Simulation summary

| Formula | Space group | System | Theory | Remark | Result | expt. |
|---|---|---|---|---|---|---|
| CuAuBrI | Pmm2, #25 | under 1.5 GPa | PBEsol | - | volume 26 Å3/atom | - |
| rutile tin dioxide | P42/mnm, #136 | +2% biaxial strain parallel to (001) | SevenNet-l3i5 (machine-learned potential) | - | E_strained − E_unstrained 7.854 meV/atom; average in-plane normal stress (+ tensile, − compressive) 4.829 GPa | - |
| SnBiSbSe4 | - | sheet | LDA | - | calculated energy band gap 0.5 eV | - |
| Sr2SnZrO6 | Amm2, #38 | under 8 GPa | vdW-DF-C09 | - | calculated minimum direct band gap 2.975 eV | - |
| BaSrAs | I4/mmm, #139 | - | PBE | - | density ρ 4.634 g/cm3; average nearest-neighbor distance ⟨dNN⟩ 3.224 Å; a-axis length 4.956 Å; unit cell dimension c 17.50 Å; d_avg (Sr site to first-shell neighbours) 3.107 Å | - |
| ordered W0.375Mo0.625 | C2, #5 | -1.2% biaxial strain parallel to (001) | r2SCAN | - | DOS within ~0.2 eV of EF 0.505 states/eV per atom; average in-plane normal stress (+ tensile, − compressive) -6.384 GPa | - |
| PbIrPAs | P3m1, #156 | -1% biaxial strain parallel to (0001) | PBEsol | - | volume 24 Å3/atom | - |
| ordered Mg0.5Zn0.5O | P4/mmm, #123 | (001) biaxial strain, ε∥ = +3%, ε⊥ = 0 | HSE06@PBE | - | calculated energy band gap 2.8 eV | Mg0.5Zn0.5O (alloy): band gap = 4.5 eV (film) |
| tetradymite-type Sb2SeTe2 | R-3m, #166 | - | PET-MAD-S 1.6+D3(BJ) (machine-learned potential) | - | lowest zone-centre optic mode frequency (negative when imaginary) 43.83 cm-1 | - |
| WMoN | R3m, #160 | - | PBE | - | product of resistivity and electron mean free path in the ab plane 9.729 10⁻¹⁶ Ω m²; c-axis resistivity–mean free path product 13.43 10⁻¹⁶ Ω m² | - |
| ordered NiGe0.5Si0.5 | P21/m, #11 | - | LDA | - | E_f -0.4 eV per atom | - |
| MoP (molybdenum phosphide) | Pnma, #62 | - | r2SCAN | doubtful: it includes the strain energy of another functional's geometry | E_f -0.6 eV per atom | - |